Ga3RhIr2Zr3 (No. 189) was studied in DFT (PBEsol), where its formation energy equals -0.9 eV atom⁻¹. Within DFT (LDA), ordered In0.5Al0.5Sb (No. 156) is found to have a formation energy of -0.1 eV atom⁻¹.